formula & system & functional & remark & result \\
\hline
amorphous In-Ga-Zn oxide (In:Ga:Zn = 3:2:1) & Ga atom (neighbours O at 1.80, 1.83, 1.84 and 1.99 Å; nearest metal In at 2.89 Å; 2.34 Å from the defect) at an O vacancy (charge +2; the missing O was bonded to 2 In and 1 Ga; nearest metals Ga at 2.3 Å, In at 2.5 Å, In at 2.6 Å, Zn at 2.9 Å and In at 3.1 Å) & HSE06 on r2SCAN geometries & such values missed their lab check; a learned potential made the glass & ⁷¹Ga quadrupole coupling C_Q (eQV_zz/h) 30.9 MHz; quadrupolar asymmetry 0.36 \\
aqueous-phase Si–Br bond breaking induced by the HF$_{2}$⁻ ion in Si(SiH$_{3}$)$_{3}$–Br (model cluster for halogen-etched silicon) & no further explicit solvent waters, etchant at 1 M, associative pathway & LC-ωPBE-D3(BJ)/SMD//B3LYP-D4 & this method missed its lab check; rough, as its top isn't a saddle; with so few waters the barrier may be far off & maximum Gibbs energy rise from the reactants or any minimum to a later transition state at 25 °C 29.7 kJ/mol; lg(k/s⁻¹) per bond from Eyring theory at 25 °C and c(etchant) = 1 mol/L 7.6 \\
amorphous InGaZnO4 of low density (5.53 g/cm³) & In atom (neighbours O at 2.08, 2.13 and 2.26 Å; H at 1.69 Å; nearest metal Ga at 3.37 Å; 1.69 Å from the defect) at an O vacancy with one H 2.7 Å away (charge -1; as H on metal; the missing O was bonded to 2 In and 1 Zn; the metals nearest to the vacant site are Zn at 1.7 Å, In at 1.7 Å, In at 2.3 Å, Zn at 3.2 Å and In at 3.3 Å) & r2SCAN ΔSCF & not checked against measurements; a learned potential made the glass; metals trap two of the electrons, and in HSE06 such forms are almost never as stable as charge +1; without the cell's charged background, about 0.2 eV higher per unit of positive charge & indium 3d core-level binding energy minus its mean value in the film without defects -0.06 eV \\
SiCl$_{4}$ adsorbed on Si-terminated CoSi$_{2}$(111) precovered with 3.4 (Cp) per nm² & cell cross-section 1.49 nm^2 & RPBE//rev-vdW-DF2 & the same calculation in rev-vdW-DF2 missed its lab check on clean surfaces; the search may have missed a lower arrangement of the layer & ΔE$_{ads}$ (negative for stable adsorption) 0.29 eV \\
amorphous Al$_{2}$O$_{3}$ with a surface OH density of 7.2 nm⁻² & W atom (in F5W; bonded to 5 F, and to O of the surface) of the adsorbed product of the step O-H* + WF6 → O-WF5* + HF, at a coverage of 0.90/nm² & r2SCAN on r2SCAN+rVV10 geometries & one small patch, and a learned potential made the glass; the surface is metastable, as it has a lower form; the product may have lower forms & ground-state QTAIM charge of W 3.32 e \\
4H-SiC & defect pair of magnesium incorporated on the silicon sublattice and a carbon self-interstitial (Mg$_\text{Si}$–C$_\text{i}$), 4H polytype, charge +1, spin 1/2, on the quasi-cubic site of Si, about Cs symmetry, nucleus: C with 4 Si at 1.88 to 1.89 Å, 4.14 Å from the atom with the most spin & DD-PBE0 on HSE06 geometries & - & A$_{iso}$(¹³C) 19.8 MHz; axial component b of the carbon-13 hyperfine tensor (A∥ = a + 2b) 3.46 MHz; spin density integrated over the atom's Voronoi cell 0.033 electrons \\
amorphous In-Ga-Zn-O (In:Ga:Zn = 1:2:1) & Ga atom (bonded to 4 O; 3.23 Å from the defect) at an O vacancy (charge +2; the missing O was bonded to 1 In and 2 Ga; nearest metals Ga at 2.0 Å, In at 2.4 Å, Ga at 3.0 Å, Ga at 3.1 Å and Ga at 3.2 Å) & DFT (r2SCAN) & not checked against measurements; a learned potential made the glass; without the cell's charged background, about 0.2 eV higher per unit of positive charge; with the core hole its sign may differ & Ga 1s binding energy shift in the initial-state approximation, relative to the Ga mean in the pristine film 0.51 eV; initial-state ΔBE(Ga 1s) vs. the same atom without the defect -0.11 eV \\
O solutes at the symmetric Σ11 (113)[1$\bar{1}$0] tilt boundary in fcc Al & areal solute density 1.08 atoms/nm² & DFT (PBEsol) & the same calculation in r2SCAN missed its lab check & E$_{seg}$ at the most stable site (reference: most stable site in bulk Al, negative = bound) -0.09 eV \\